We ran GGA-PBE on AlAu₂Mg [P6₃/mmc] and found that its density of states within about 0.4 eV of the Fermi level is 0.228 states/eV per atom.